Computed values

| crystal | symmetry | case | method | result |
|---|---|---|---|---|
| MoFeAl6 | C2/m | - | GGA-PBEsol | lattice parameter a 8.904 angstrom; lattice parameter b 3.631 angstrom; lattice constant c 7.791 angstrom; theoretical density 4.604 g cm⁻³; average nearest-neighbor distance 2.641 angstrom; conventional unit cell angle β 116.1 deg |
| LaRu2Cd2B | P4/mmm | +3% biaxial strain in the (001) plane | r²SCAN | average volume per atom 19.0 Å³/atom |